DFT results

CaCu₂ScSi₂ (P3̄m1, trigonal), using the CaScCu₂Ga₂ cell parameters
functional: HSE12
average DOS within approximately ±0.2 eV of the Fermi level: 0.225 states/eV per atom